First-principles data

Compound  Functional  d_min(adatom–Ti) at the lowest-energy adsorption site [angstrom]  had at the global-minimum site (zero at the clean surface's outermost atom) [angstrom]  Hirshfeld spin moment (absolute value) of the adsorbed atom at its global-minimum adsorption site [μB]
one Au adatom on strained Ti(0001) (εxx = εyy = +3%)  PBEsol  2.60  1.88  0.02